First-principles data

At the r2SCAN level, a neutral Co monovacancy (V_Co) in dicobalt nitride (Co2N) (Pbcn, #60) (24-atom cell) shows a density of states within about 0.4 eV of the Fermi level of 0.860 states/eV per atom.
According to N12, a neutral C interstitial (C_i) in Au2Cu3Zn3 (Pmmm, #47) (32-atom cell) has a density of states within about 0.4 eV of the Fermi level of 0.269 states/eV per atom.
At the r2SCAN level, a neutral Sr vacancy (site 2 of 2) in Sr8BiSb5 (I-4) (28-atom cell, from the pure elements) shows a formation energy of 3.73 eV.
According to rev-vdW-DF2, a Zn dopant on a Pd site (Zn_Pd) (12-fold site) in Pd5InGe (P4/mmm, #123) (1 in 20) has a density of states within about 0.4 eV of the Fermi level of 0.254 states/eV per atom.
At the r2SCAN level, the (110) face of half-Heusler YbPtSb (6.9 Å film) (remark: doubtful) shows a surface energy of 1.04 J/m².
According to PBEsol, the (0001) face of BaAu3Bi3 (P6_3/m, #176) (9.6 Å film) has a work function of 4.03 eV.
At the HISS+SOC level, Be4CdTe5 (I-4m2) shows a calculated smallest direct gap of 2.440 eV.
According to PET-MAD-S 1.6 (machine-learned potential), FrNa2SbS4 (I-42m, #121) has a lowest optical phonon at the zone centre (negative if imaginary) of 43.22 cm⁻¹.
According to r2SCAN+SOC, a Zr dopant on an Au site (Zr_Au) in L12 AuCu3 (1 in 8) has a density of states within about 0.4 eV of the Fermi level of 0.335 states/eV per atom.
According to r2SCAN+SOC, Pt8CuAg (P4/m, #83) has a density of states within about 0.4 eV of the Fermi level of 1.010 states/eV per atom.
At the PBEsol level, LaTeO4F (C2/m, #12) shows a bulk modulus of 44 GPa.
According to SG4, CaBi (P63/mmc) (remark: doubtful: it includes the strain energy of another functional's geometry) has a formation energy of -0.75 eV per atom.